We ran r²SCAN+D3(BJ) on monoclinic C$_{5}$H$_{8}$NO$_{3}$PS (P2$_{1}$/c) and found that its computed band gap is 2.69 eV.
When tetragonal W$_{4}$MoGe$_{3}$ (I4/mcm) is calculated with r²SCAN+SOC, the density of states within about 0.4 eV of the Fermi level is 0.565 states/eV per atom.
When tetragonal Dy$_{2}$RePt$_{3}$Si$_{4}$ (P$\bar{4}$m2) is calculated with MACE-MPA-0 (machine-learned potential), the elastic constant C44 is 58.01 GPa, the Poisson's ratio (Hill average) is 0.341, the longitudinal speed of sound in a polycrystal is 4.519 km/s, the transverse speed of sound in a polycrystal is 2.219 km/s and the elastic Debye temperature is 287.4 K.
We ran MS-B86bl on orthorhombic PdAgCuS$_{4}$ (Imma) (P = 6 GPa) (remark: doubtful: the average over energy may be far from the value at the Fermi level itself, and can even change the other way) and found that its density of states within about 0.4 eV of the Fermi level is 0.400 states/eV per atom.
We ran HSE on HfO (P-62m) (-2% uniaxial strain along [11-20]) and found that its computed smallest direct gap is 0.516 eV, its energy relative to the unstrained cell is 5.553 meV/atom and its uniaxial stress, positive in tension is -7.164 GPa.
We ran MACE-MPA-0+D3(BJ) (machine-learned potential) on tetragonal carbon dioxide (P4$_{2}$/mnm) (remark: doubtful: it relaxed to a cell whose proportions differ from the given one's by over 8%) and found that its shear modulus (Hill average) is 2.69 GPa, its Young's modulus (Hill average) is 7.21 GPa, its elastic constant C11 is 13.28 GPa, its elastic constant C12 is 6.42 GPa, its elastic constant C13 is 5.23 GPa and its elastic constant C33 is 9.53 GPa. In the lab, CO2 (solid, Pa-3) shows a Young's modulus of 13.12 GPa (80 K).
We ran r²SCAN on monoclinic barium bismuth oxide (C2/m) (under uniaxial strain of +4.5% in the [001] direction) and found that its energy relative to the unstrained cell is 15.82 meV/atom and its uniaxial stress, positive in tension is 7.050 GPa.
We ran GGA-PBEsol on monoclinic Cs$_{2}$CaMn$_{2}$Te$_{4}$ (C2/m) ((010)-plane biaxial strain: +0.8%) and found that its largest spin moment on one atom is 3.944 μB, its energy relative to the unstrained cell is 0.553 meV/atom and its mean in-plane stress, positive in tension is 0.350 GPa.
We ran r²SCAN on tetragonal SrLaCu$_{2}$Sn$_{12}$ (I4/mmm) and found that its computed band gap is 0.00 eV.
When Cs3KF4 (R3m) is calculated with HSE, the formation energy is -2.71 eV per atom.
When orthorhombic ordered In$_{0.75}$Al$_{0.125}$Ga$_{0.125}$P (Amm2) is calculated with MACE-MPA-0 (machine-learned potential), the shear modulus (Hill average) is 32.25 GPa, the Young's modulus (Hill average) is 84.52 GPa, the Poisson's ratio (Hill average) is 0.310, the Vickers hardness (empirical estimate) is 4.870 GPa, the longitudinal speed of sound in a polycrystal is 5.238 km/s and the transverse speed of sound in a polycrystal is 2.747 km/s.
We ran r²SCAN-L on hexagonal SrAuP (P$\bar{6}$m2) and found that its computed band gap is 0.00 eV.
When Ta5W4Al (P4/mmm) is calculated with GGA-PBEsol, the volume is 16.5 Å³ per atom.
When tetragonal LaMn$_{2}$GeSi (I4mm) is calculated with GGA-PBEsol, the net magnetic moment is 0.70 μB per atom.
We ran PBEsol+DMFT on cubic Nb$_{3}$WCo$_{8}$Al$_{4}$ (Pm$\bar{3}$m) and found that its largest lasting moment of a d shell in the paramagnet is 0.556 μB, its largest instantaneous moment of a d shell is 1.710 μB and its mass enhancement of the quasiparticles is 1.970.
We ran TPSSh on rhombohedral silver(I) cyanide (R3m) ((11$\bar{2}$0)-plane biaxial strain: +1%, cell clamped out of plane) and found that its computed band gap is 4.35 eV.
We ran HSEsol on tetragonal HfPd$_{2}$In (P4/mmm) (under uniaxial strain of +0.75% in the [100] direction) and found that its density of states within about 0.2 eV of the Fermi level is 0.342 states/eV per atom, its mean Fermi velocity is 5.424 10⁵ m/s, its energy relative to the unstrained cell is 0.171 meV/atom and its uniaxial stress, positive in tension is 0.506 GPa.
We ran PET-OMat-S (machine-learned potential) on Fe2S3 (P-31c) and found that its formation energy is -0.37 eV per atom.
We ran HSE06+D3(BJ) on trigonal V$_{3}$Te$_{4}$Se$_{2}$ (P3m1) and found that its computed band gap is 0.00 eV.
When hexagonal Ti$_{4}$AlSiC$_{2}$ (P$\bar{6}$m2) is calculated with PET-OMat-S (machine-learned potential), the lowest optical phonon at the zone centre (negative if imaginary) is 103.9 cm⁻¹.
When cubic TaZn$_{7}$ (Fm$\bar{3}$m) (under uniaxial strain of +3% in the [111] direction) is calculated with GGA-PBEsol, the volume is 14.7 Å³ per atom.
When C₇H₄BrNS (P2₁) (at 1.5 GPa) is calculated with HSE06+D3, the lattice constant a is 3.807 Å, the lattice constant b is 9.415 Å, the lattice constant c is 9.178 Å, the density is 2.174 g/cm³, the mean distance to the nearest neighbour is 1.254 Å and the shortest distance from Br to its first shell of neighbours is 1.887 Å.
We ran OFR2 on RhAl3 (P63/mmc) and found that its volume is 15.1 Å³ per atom.
We ran HSE on monoclinic Fe$_{2}$Se$_{3}$O$_{12}$ (P2$_{1}$/c) (remark: not the ground state) and found that its net magnetic moment is 0.59 μB per atom.
When tetragonal UNi$_{2}$B$_{2}$C (I4/mmm) is calculated with CHGNet 0.3.0 (machine-learned potential), the volume is 10.7 Å³ per atom.
We ran HSE on monoclinic Ba$_{3}$Zn$_{2}$Sn$_{2}$Pb$_{2}$ (Cm) and found that its formation energy is -0.57 eV per atom.
When cubic CoPTe (P2$_{1}$3) is calculated with GGA-PBEsol (remark: doubtful), the static dielectric constant is 40.7.
We ran PET-MAD-S 1.6 (machine-learned potential) on Ag8Tl (I4/mmm) and found that its lowest optical phonon at the zone centre (negative if imaginary) is 64.49 cm⁻¹.
When Ge7Si6C (R3m) is calculated with MACE-MPA-0 (machine-learned potential), the lowest optical phonon at the zone centre (negative if imaginary) is 41.23 cm⁻¹.
When tetragonal Tl$_{2}$MnSiSe$_{4}$ (I$\bar{4}$2m) is calculated with MS-B86bl (remark: doubtful: it includes the strain energy of another functional's geometry), the formation energy is -0.48 eV per atom.
When monoclinic RbInI$_{4}$O$_{12}$ (C2) ((001)-plane biaxial strain: +0.5%) is calculated with r²SCAN, the mean electron effective mass is 1.61 electron masses.
We ran PET-OMat-S (machine-learned potential) on orthorhombic Ta$_{4}$VW (Pmma) and found that its shear modulus (Hill average) is 42.93 GPa, its Young's modulus (Hill average) is 120.0 GPa, its highest zone-centre vibration of the computed cell is 212.6 cm⁻¹, its energy relative to the Pmmm order is -4.322 meV/atom, its Poisson's ratio (Hill average) is 0.398 and its longitudinal speed of sound in a polycrystal is 4.039 km/s.